Computed values

Bi₂In (P2₁/m) / r²SCAN+rVV10 / centroid of the occupied Bi 6p PDOS (E_F = 0) -2.58 eV
Ba2GaSbO6 (Fm-3m) / r²SCAN / band-gap shift per unit pressure 72.3 meV/GPa / theoretical band-gap deformation potential dE_g/d ln V -11.5 eV / theoretical logarithmic volume derivative of the minimum direct bandgap -11.5 eV / incompressibility K 159 GPa
Al₆AuLa₂Si₄ (R-3m) / r²SCAN / ρλ product along the least favorable axis 115 ×10⁻¹⁶ Ω m²
Ir₃EuGe₇ (R-3c) / r²SCAN / Ir–Ge nearest-neighbor distance 2.51 Å / Eu–Ir nearest-neighbor distance 3.21 Å
Ga₃O₃N (Pm) / r²SCAN / energy above the hull (EAH) 71 meV atom⁻¹ / cohesive energy 4.72 eV/atom / calculated density 5.01 g/cm³
LaO₄N (Pmmn) / r²SCAN / mean La Bader volume 18.4 Å³ / mean N Bader volume 6.0 Å³ / mean O Bader volume 13.2 Å³
NbPb₂K₃S₆ (C2/m) / r²SCAN+rVV10 / energy offset between the first and second valence bands 1.02 eV
CuZr₃Sc₃Te₂ (P-62m) / r²SCAN / imaginary part of the interband dielectric function at 0.5 eV 41 / imaginary part of the interband dielectric function at 0.75 eV 36 / imaginary part of the interband dielectric function at 1 eV 25 / imaginary part of the interband dielectric function at 1.25 eV 23 / imaginary part of the interband dielectric function at 1.5 eV 20 / imaginary part of the interband dielectric function at 2 eV 16